PBEsol gives Sr3V2O8 (R-3m) (+3% biaxial strain in the (10-10) plane) a lowest optical phonon frequency at Γ (imaginary shown as negative) of -85.19 cm⁻¹, a direction-averaged optical dielectric constant of 3.853 and a direction-averaged n(0) of 1.963.